[DFT-r2SCAN] IrSi2Ti in P21/m, No. 11, neutral V_{Ti} center, 32-atom cell: density of states within about 0.4 eV of the Fermi level = 0.468 states/eV per atom
[r²SCAN+rVV10] FeMnP2Te6 in R3, No. 146, freestanding sheet, 2 layers (remark: doubtful: it includes the strain energy of another functional's geometry): cleavage energy = 0.09 J/m2
[DFT (LDA)] HfS2Te2Zr in Pm, No. 6, freestanding sheet, 2 layers: density of states within about 0.2 eV of the Fermi level = 0.207 states/eV per atom
[optB86b-vdW] brucite MgH2O2 in P-3m1, sheet, 3 layers: mean electron effective mass = 0.88 m_e